Simulation summary

PET-OMAD-S (machine-learned potential) predicts that Mo5Ti3 (P4/mmm) has a volume per atom of 15.3 Å3/atom.
PBEsol+DMFT predicts that FeRhSr2Ge2 (P-4m2) (on the lattice of Sr2RhFeSi2) has a largest local d moment surviving at long times in the paramagnet of 0.872 μB, a largest instantaneous d-shell magnetic moment of 1.936 μB and a mass enhancement m*/m of 1.478.
MACE-MPA-0 (machine-learned potential) gives MnBa2SeO6 (P4/mmm) (remark: not the ground state) a c44 of 74.70 GPa, a ν (Hill average) of 0.233, a longitudinal sound velocity v_l (polycrystalline) of 5.697 km s⁻¹, a polycrystalline shear wave velocity of 3.362 km s⁻¹ and a Θ_D (elastic) of 463.4 K.
DFT (r2SCAN) predicts that GaIn4AsSb4 (Imm2) (-0.8% biaxial strain in the (001) plane) has a theoretical electronic band gap of 0.00 eV.
SevenNet-0 (machine-learned potential) gives SnK2H5F (I4mm) (remark: without LO-TO splitting) an ω_max(Γ) of 1498 1/cm.
DFT (r2SCAN) predicts that Ni3Te4 (C2/m) (on the lattice of Sn3Te4) (remark: doubtful) has a D(E) averaged from about 0.2 eV below to about 0.2 eV above E_F of 0.754 states/eV per atom.
r²SCAN+rVV10 gives RhGe (rhodium germanide) (Pnma) (+0.75% shear strain between [010] and [001]) a theoretical electronic band gap of 0.00 eV. As measured, unstrained RhGe (B31 (MnP type), Pnma) has a band gap of 0 eV (a metal, no gap).
v2-sregTM gives Ca2HgO3 (P-3m1) a conduction-band effective mass of 0.37 m_0.
DFT-PBEsol predicts that TaZrSrBaO6 (P4/nmm) (+1.5% shear strain between [001] and [110]) has a D(E) averaged from about 0.4 eV below to about 0.4 eV above E_F of 0.189 states/eV per atom, an energy relative to the unstrained structure of 0.651 meV/atom and a stress in shear of 0.990 GPa.
r²SCAN+D3(BJ) gives W2SeTe3 (Pm) a D(E) averaged from about 0.2 eV below to about 0.2 eV above E_F of 0.167 states/eV per atom.
PET-MAD-S 1.6 (machine-learned potential) predicts that Ru2ScAs2 (I4/mmm) (remark: without LO-TO splitting) has an ω_max(Γ) of 304 1/cm.
sX-LDA predicts that A15 Nb3Si (Pm-3n) (+2.4% uniaxial strain along [001]) has a theoretical electronic band gap of 0.00 eV. When unstrained Nb3Si (A15, Pm-3n) is measured, the band gap is 0 eV (a metal, no gap).
hybrid DFT (HSE06) predicts that Al4PtCoRh2 (R-3m) (+1% biaxial strain in the (0001) plane) has a theoretical electronic band gap of 0.00 eV.
HSE06@PBE gives Al6AsP5 (Cm) (-2% uniaxial strain along [001]) a theoretical E_g (direct) of 2.400 eV.
PET-MAD-S 1.6 (machine-learned potential) predicts that CsNaGeF6 (P312) has a frequency of the lowest Γ-point optical mode (negative values denote imaginary frequencies) of 48.45 1/cm.
DFT (r2SCAN) gives YGe3O6H3 (R3m) a hole effective mass m_h* harmonically averaged over directions of 2.765 m_0.